DFT results

r2SCAN+rVV10 predicts that CuSbSeTe (Pnma) has a mass density of 6.22 g/cm3, an E_compound − E_competing phases of 15 meV/atom and a cohesive energy (E_coh) of 3.20 eV atom⁻¹.
DFT-r2SCAN gives Th₃Ni₄In₁₃ intermetallic (Pm3̄n) a mass density of 9.12 g/cm3, an E_compound − E_competing phases of 10 meV/atom, a cohesive energy (E_coh) of 3.74 eV atom⁻¹ and a DOS at EF of 0.39 per eV per atom.
DFT-r2SCAN predicts that ZrTi₂ intermetallic (Cmcm) has a mass density of 5.31 g/cm3, a cohesive energy (E_coh) of 4.96 eV atom⁻¹ and a DOS at EF of 0.895 per eV per atom.
r2SCAN+rVV10 gives MgHgSb4 (F222) a mass density of 6.33 g/cm3, an E_compound − E_competing phases of 72 meV/atom and a cohesive energy (E_coh) of 2.34 eV atom⁻¹.
r2SCAN+rVV10 gives KBaPrTeS2 (Cmcm) a mass density of 4.40 g/cm3 and an E_compound − E_competing phases of 162 meV/atom.
HSEsol gives LaY3Ge3 (R3c) a mass density of 5.86 g/cm3 and an E_compound − E_competing phases of 24 meV/atom.
DFT-r2SCAN predicts that quartz-type GeO₂ has a mass density of 4.26 g/cm3 and a cohesive energy (E_coh) of 4.95 eV atom⁻¹. Measurements on it find a density of 4.228 g/cm³ (hexagonal, α-quartz type) and a cohesive energy of 4.9094 eV per atom (hexagonal, 0 K).
DFT-r2SCAN gives NaPdCd10In2 (Ibam) (no spin) a mass density of 7.64 g/cm3, a cohesive energy (E_coh) of 1.60 eV atom⁻¹ and a DOS at EF of 0.192 per eV per atom.
r2SCAN+rVV10 gives RhRuTe₂TmZr (R3m) a mass density of 9.40 g/cm3 and an E_compound − E_competing phases of 66 meV/atom.
DFT-r2SCAN predicts that O₄S₄TiZr₃ (R3) has a mass density of 4.74 g/cm3, an E_compound − E_competing phases of 46 meV/atom and a cohesive energy (E_coh) of 6.41 eV atom⁻¹.
DFT (LDA) predicts that As₅K₂LiSi₄Te₂ (Cmc2₁) has a mass density of 3.84 g/cm3.
r2SCAN+U predicts that CsTaW6SbO24(NO2) (P1) has a mass density of 5.94 g/cm3 and an E_compound − E_competing phases of 32 meV/atom.